Computed values

rock-salt HfN (Fm-3m) by PBEsol => enthalpy of formation -1.98 eV atom⁻¹; vs measured: formation enthalpy = -369.2 kJ/mol (298.15 K)
Ga2Al4SbPAs4 (C222) by r2SCAN (remark: doubtful: it includes the strain energy of another functional's geometry) => enthalpy of formation -0.51 eV atom⁻¹
CoNi2Si4Ge2 (Imm2) by MACE-MPA-0 (machine-learned potential) => enthalpy of formation -0.31 eV atom⁻¹
indium gallium nitride (InGaN2) (Pmc21) by PBE (remark: doubtful: it includes the strain energy of another functional's geometry) => enthalpy of formation -0.26 eV atom⁻¹